Si(111):H with a single H on every topmost Si atom, surface Si atom (bonded to H and 3 Si; level with the surface's top heavy atom; one of 9 alike) / r2SCAN+rVV10 / d_Si-H 1.50 Å / d(Si–Si) 2.35 Å